DFT results

Formula, Symmetry, System, expt., Theory, Result
Ga2Al2P3Sb, Pm, -, -, rSCAN, computed bandgap energy 0.82 eV
trigonal ordered In0.5Al0.5N, "P3m1, #156", biaxially strained by -2% in the (11-20) plane, "In0.5Al0.5N (alloy, wurtzite, P63mc): optical gap = 2.56 eV (film, sputtered on sapphire, degenerate n-type 10^20-10^21 cm-3, Burstein-Moss shifted)", GLLB-SC, computed bandgap energy 2.15 eV
HfNb3, P4/mmm, -, -, AM05, electronic density of states near the Fermi level (within about 0.2 eV) 1.483 states/eV per atom; average Fermi velocity 4.263 10⁵ m/s
monoclinic ordered Si0.5Ge0.5, "Cm, #8", at a pressure of 3 GPa, -, optB88-vdW, V/N 22.1 Å³/atom
zinc blende ZnS, "F-43m, #216", -, "electronic permittivity = 5.2 (sphalerite), refractive index = 2.3 (cubic, at 1060 nm, 298 K); ZnS (wurtzite, P63mc): size of the birefringence = 0.02", DFT (PBEsol), average high-frequency dielectric constant 6.090; direction-averaged n(0) 2.468; signed birefringence (nε − nω) 0.000
ZrPtSe4, P-3m1, -3% uniaxial strain along [11-20], -, LDA (VWN), computed bandgap energy 0.00 eV
In2AsP, P-4m2, +1% uniaxial strain along [001], -, DFT (PBE), mean transverse normal strain -0.341 %
GeSnSSe, R3m, -, -, DFT (PBEsol), incompressibility 49 GPa